DFT results

The point defect P_Sb⁰ (site 1 of 2) in In₃P₂Sb (space group P3m1, no. 156) (vs. pure elements, 48 atoms/cell) was studied in PET-OMat-S (machine-learned potential), where its defect formation energy equals -0.43 eV. A neutral H interstitial in Pt2B (space group Fddd) (24-atom cell, B-rich) was studied in LDA (remark: doubtful: it includes the strain energy of another functional's geometry), where its defect formation energy equals 0.11 eV. The point defect I_Te⁰ in GeI₂Sr₄Te (space group P2/m, no. 10) (vs. pure elements, 32 atoms/cell) was studied in r²SCAN+rVV10, where its defect formation energy equals 0.87 eV. The point defect Vac_Te⁰ (site 6 of 8) in Cd₃Hg₄MgTe₈ (space group Pm, no. 6) (vs. pure elements, 32 atoms/cell) was studied in HSE06 (remark: doubtful: it includes the strain energy of another functional's geometry), where its defect formation energy equals 2.28 eV. A neutral B-on-Al antisite in Nb4AlB (space group P4/mcc) (24-atom cell, from the pure elements) was studied in HSE06 (remark: doubtful: it includes the strain energy of another functional's geometry), where its defect formation energy equals 0.61 eV. The point defect Vac_H⁰ in hexagonal H₃LaO₃ (vs. pure elements, 28 atoms/cell) was studied in PBEsol, where its defect formation energy equals 2.98 eV. The point defect W_V⁰ (site 2 of 2) in S₈TaV₂W (space group P3m1, no. 156) (vs. pure elements, 36 atoms/cell) was studied in rev-vdW-DF2, where its defect formation energy equals 0.32 eV. Within HSE06, a neutral H interstitial in SrSnGeO5 (space group C2/c) (32-atom cell, from the pure elements) (remark: doubtful: it includes the strain energy of another functional's geometry) is found to have a defect formation energy of 2.00 eV. Within HSE06, the point defect Ti_Pd⁰ in NbPdTiZn (space group P4mm, no. 99) (vs. pure elements, 32 atoms/cell) (remark: doubtful: it includes the strain energy of another functional's geometry) is found to have a defect formation energy of 1.87 eV. Within r²SCAN+SOC, the point defect Vac_Ge⁰ in Ge₂LaRhZn (space group I4̄m2, no. 119) (vs. pure elements, 25 atoms/cell) (remark: doubtful: it includes the strain energy of another functional's geometry) is found to have a defect formation energy of 1.62 eV. A neutral S vacancy (5-fold site) in Sr2SiS4 (space group Ama2) (28-atom cell, from the pure elements) was studied in HSE06, where its defect formation energy equals 3.55 eV. The point defect Hᵢ⁰ in MoS₈TiW₂ (space group P3m1, no. 156) (vs. pure elements, 48 atoms/cell) was studied in LDA (remark: doubtful: it includes the strain energy of another functional's geometry), where its defect formation energy equals -0.30 eV. A neutral Cd vacancy (site 5 of 7) in Cd7STe6 (space group R3m) (42-atom cell, from the pure elements) was studied in HSE06 (remark: doubtful: it includes the strain energy of another functional's geometry), where its defect formation energy equals 3.77 eV. Within LDA, the point defect Vac_N⁰ (site 7 of 8) in Al₅GaIn₂N₈ (space group Cm, no. 8) (vs. pure elements, 32 atoms/cell) (remark: doubtful: it includes the strain energy of another functional's geometry) is found to have a defect formation energy of 4.45 eV. The point defect Clᵢ⁰ in ClO₄Sb₃ (space group P2/c, no. 13) (vs. pure elements, 32 atoms/cell) was studied in PBEsol, where its defect formation energy equals 1.33 eV. Within PBEsol, the point defect Al_Ga⁰ in Al₂CrGa (space group I4/mmm, no. 139) (vs. pure elements, 32 atoms/cell) is found to have a defect formation energy of -0.03 eV. The point defect Al_C⁰ (next to 6 Ti) in Al₂C₃HfTi₄ (space group R3̄m, no. 166) (vs. pure elements, 40 atoms/cell) was studied in r2SCAN, where its defect formation energy equals 5.91 eV. The point defect In_Al⁰ (site 1 of 2) in Al₃In₃N₈Y₂ (space group P4̄, no. 81) (vs. pure elements, 32 atoms/cell) was studied in PET-OMat-S (machine-learned potential), where its defect formation energy equals 3.02 eV. Within PBEsol, the point defect Vac_Ni⁰ in Ni₄P₂Yb (space group P4₂/mnm, no. 136) (vs. pure elements, 28 atoms/cell) is found to have a defect formation energy of 1.56 eV. The point defect Vac_Pd⁰ in Mg₃Pd (space group P6₃cm, no. 185) (in the magnesium-rich limit, using a cell of 24 atoms) was studied in r2SCAN, where its defect formation energy equals 0.73 eV. Within r2SCAN, the point defect Vac_Zr⁰ in Pd₅PtZr₂ (space group Pbam, no. 55) (vs. pure elements, 32 atoms/cell) is found to have a defect formation energy of 3.33 eV. Within AM05, the point defect Vac_Si⁰ (site 4 of 6) in GeSi₃ (space group P3m1, no. 156) (in the germanium-rich limit, using a cell of 32 atoms) (remark: doubtful: it includes the strain energy of another functional's geometry) is found to have a defect formation energy of 3.22 eV. The point defect Ag_Au⁰ in AgAlAu₂ (space group P4/mmm, no. 123) (vs. pure elements, 32 atoms/cell) was studied in AM05 (remark: doubtful: it includes the strain energy of another functional's geometry), where its defect formation energy equals 0.31 eV. A neutral N vacancy (site 2 of 8) in In3GaAl4N8 (space group Cm) (32-atom cell, from the pure elements) was studied in optPBE-vdW (remark: doubtful: it includes the strain energy of another functional's geometry), where its defect formation energy equals 3.79 eV.